Calculated properties

| Crystal | System | Method | Remark | Result |
|---|---|---|---|---|
| adsorbed Co(CH2CHCH2)(CO)3 on CoAl(110) (mixed Al/Co termination, CH3 precoverage 6.3 nm⁻²) | 1.6 nm² surface supercell | optB88-vdW//rev-vdW-DF2 | the same calculation in rev-vdW-DF2 missed its lab check on clean surfaces; the program warned about an electronic state | energy of adsorption (negative = exothermic) -0.60 eV |
| Sn(NMe2)4 adsorbed on W(110), with half a layer of O in threefold hollows (2×1) | coverage 0.88 per nm², intact | r²SCAN+rVV10 | not checked against measurements; at best metastable, as a reacted form is lower in r2SCAN+rVV10 | adsorption energy, defined as E(adsorbate/surface) − E(surface) − E(free adsorbate) -2.64 eV |